Simulation summary

Q: What does r2SCAN+rVV10 give for one CH4 molecule in a-SiCN:H with 21 at.% H (modeled as Si46N32C26H28) (transition structure at the bottleneck site of one cell, centred 1.82 Å from the nearest atom of the original gas-free glass, encircled by 11 Si, 5 C and 6 N ring atoms, nearest contact hydrogen to hydrogen at 1.73 Å) (remark: the glass is a bond-switching model; for the intact gas, which may also react with the glass)?
A: The total Bader charge of the molecule is -0.01 e, the longest intramolecular bond length is 1.091 Å, the maximum displacement magnitude among the glass matrix atoms is 0.40 Å and the E_strain (glass) is 0.41 eV.

Task: estimate the PBEsol on HSE06 geometries result for B at the Si position (B_Si) in Si2N2O [Cmc21] (charge +1, spin 1, about C1 symmetry, nucleus: Si with 1 O at 1.61 Å and 3 N at 1.70 to 1.82 Å, 3.4 Å from the atom with the most spin, mean of 2 alike).
Answer: local spin population from Voronoi analysis -0.002 electrons